DFT results

compound & symmetry & case & functional & electron effective mass [m_e] & experiment \\
\hline
GaYN2 & P-4m2 & - & PBE & 0.22 & - \\
2H-CuInO2 & - & - & PBEsol & 0.51 & - \\
ScInN2 & P4/nmm & - & vdW-DF & 0.34 & - \\
Li2O & Fm-3m & - & PBEsol & 0.51 & - \\
CdS & P63mc & on the lattice of CdSe & LDA & 0.09 & unstrained CdS (P63mc): electron mass = 0.2 m_e (0 K) \\
AlN & - & - & PBEsol & 0.30 & - \\
zinc-blende BP & F-43m & +2.4% biaxial strain in the (001) plane, other dimensions held & r²SCAN & 0.31 & unstrained BP (zincblende, F-43m): electron mass = 0.67 m_e (300 K) \\
GaAlSb2 & I-42d & - & LDA & 0.04 & - \\